First-principles data

Compound  System  Theory  Remark  Electron Schottky barrier height with polarization pointing away from the interface [eV]  E_C − E_F at the interface that the polarisation points towards [eV]  Schottky barrier for holes Φ_Bp (P away from the contact) [eV]  Hole Schottky barrier height with polarization pointing toward the interface [eV]
a shorted capacitor of polar (Pca21) HfO2 (111) between Ru(0001) electrodes  6 cation planes thick, hcp Ru strained to fit the film, abrupt single-domain model, polarization counted from cubic fluorite, with 1 O removed for each outermost cation at its top interface, polarized away from the top interface  PBEsol on r2SCAN+rVV10 geometries  the same calculation in HSE06 missed its lab check  1.62  2.00  2.76  2.37